[r2SCAN] Ru2TiAlSr3KO12 (Fd-3m, cubic): largest atom-resolved magnetic moment = 1.44 μ_B, μ_0M_s = 0.00 T, lowest energy among non-FM spin configurations, referenced to FM = -102 meV per magnetic atom
[PBEsol] NiVGe (Pnma, orthorhombic), (111) facet, no spin: electron work function = 4.8 eV
[r2SCAN] Sr3WCr2MnCu2 (P-3m1): volume = 26 Å³/atom
[r2SCAN] Zn3Ti2Si (Fmmm, orthorhombic): mass density = 5.98 g/cm3, decomposition energy ΔEd (compound minus competing phases) = 42 meV atom⁻¹, E_coh = 3.47 eV atom⁻¹, DOS at the Fermi level = 0.45 per eV per atom
[PBEsol+DMFT at 600 K, paramagnetic] VCaN2 (R-3m, rhombohedral): m*/m_DFT from DMFT = 1.54, Sommerfeld parameter γ per f.u. in dynamical mean-field theory (DMFT) = 14.1 mJ/(mol K²), largest unscreened (instantaneous) local moment along one axis within DMFT = 1.67 μ_B, largest long-time local moment (z component, paramagnetic DMFT) = 0.48 μ_B, band gap of the paramagnetic state from DMFT = 0.0 eV
[r²SCAN+rVV10] Pt2K4Rb5C4I5 (C2/m, monoclinic): mass density = 3.78 g/cm3, decomposition energy ΔEd (compound minus competing phases) = 43 meV atom⁻¹, E_coh = 3.79 eV atom⁻¹
[r²SCAN+U] MgCuO2 (P4/mmm, tetragonal): magnetic moment = 0.0 μB per atom
[r²SCAN+U] Cr6Li5O12 (C2/c, monoclinic) (remark: the magnetic order is undecided): magnetic moment = 0.0 μB per atom
[r2SCAN] Mn3CrMoSc (P6_3mc, hexagonal), no spin: E_f = 0.3 eV atom⁻¹
[r²SCAN+rVV10] MoNbGaO7 (P3m1, trigonal): E_f = -2.2 eV atom⁻¹
[r²SCAN+U] VAl2O4 (P4_122, tetragonal): bulk modulus B = 218 GPa
[r2SCAN] AlY3H4 (P4/mmm, tetragonal): magnetic moment = 0.0 μB per atom